Simulation summary

an O vacancy in amorphous In-Ga-Zn oxide (In:Ga:Zn = 2:1:1), 171-atom sample no. 7, Fermi level at the conduction band minimum, against ½O2 by HSE06 (relaxed in HSE06) (remark: a learned potential made the glass; not checked against measurements; corrected for the glass's own relaxation) → lowest formation energy plus long-range migration barrier (charge +2) 2.93 eV